Calculated properties

## reaction Al(acac)I2* → Al(acac)I* + I* on Al-terminated NiAl(100), acac: acetylacetonate
r2SCAN+rVV10//rev-vdW-DF2 results
remark: this method puts whole depositions too far uphill
reaction energy with each species adsorbed separately: -0.49 eV

## formation of cyclo[C(CH3)CH2CH2CH2CH2]* and H* from cyclo[CH(CH3)CH2CH2CH2CH2]* on the Rh(100) facet
RPBE//rev-vdW-DF2 results
remark: not checked against measurements
reaction energy with each species adsorbed separately: 0.51 eV